Calculated properties

Task: estimate the r²SCAN+rVV10 result for rhombohedral I₃Sb in R3̄.
Answer: nearest neighbours (Sb–I) 3.00 Å

Q: What does r²SCAN+U give for CoCs₂F₆Na in C2/m?
A: The nearest neighbours (Co–F) is 1.91 Å, the nearest neighbours (Na–F) is 2.25 Å and the nearest neighbours (Cs–F) is 3.10 Å.

Q: What does r²SCAN+U give for O₄TaV in I4₁md?
A: The nearest neighbours (Ta–O) is 1.93 Å and the nearest neighbours (V–O) is 1.98 Å.

Task: estimate the DFT (r2SCAN) result for GeO₈Ti₃ in C222.
Answer: nearest neighbours (Ge–O) 1.89 Å and nearest neighbours (Ti–O) 1.92 Å

Q: What does r²SCAN+rVV10 give for Mg2Ga2Te2S3 in P-3m1?
A: The nearest neighbours (Ga–S) is 2.19 Å, the nearest neighbours (Mg–S) is 2.59 Å and the nearest neighbours (Ga–Te) is 2.62 Å.

Q: What does r²SCAN+rVV10 give for Ba₂InLaTe₅ in Cmc2₁?
A: The nearest neighbours (In–Te) is 2.74 Å, the nearest neighbours (La–Te) is 3.13 Å and the nearest neighbours (Ba–Te) is 3.47 Å.

Q: What does DFT (r2SCAN) give for CoGeLi₂S₄ in Pc?
A: The nearest neighbours (Ge–S) is 2.22 Å, the nearest neighbours (Co–S) is 2.28 Å and the nearest neighbours (Li–S) is 2.40 Å.

Task: estimate the r²SCAN+rVV10 result for MoS₄Se₂W₂ in P6̄m2.
Answer: nearest neighbours (W–S) 2.42 Å and nearest neighbours (Mo–Se) 2.51 Å

Task: estimate the DFT (r2SCAN) result for Li₂O₄SiZn in Pmn2₁.
Answer: nearest neighbours (Si–O) 1.63 Å, nearest neighbours (Li–O) 1.92 Å and nearest neighbours (Zn–O) 1.97 Å

Task: estimate the DFT (r2SCAN) result for cubic O₃PbTi.
Answer: nearest neighbours (Ti–O) 1.97 Å and nearest neighbours (Pb–O) 2.78 Å

Q: What does r²SCAN+U give for FeO₁₀P₂Ti₂ in P2₁/c?
A: The nearest neighbours (P–O) is 1.52 Å, the nearest neighbours (Ti–O) is 1.75 Å and the nearest neighbours (Fe–O) is 2.09 Å.

Q: What does DFT (r2SCAN) give for B₃BrO₉Sr₅ in C222₁?
A: The nearest neighbours (B–O) is 1.37 Å, the nearest neighbours (Sr–O) is 2.38 Å and the nearest neighbours (Sr–Br) is 2.97 Å.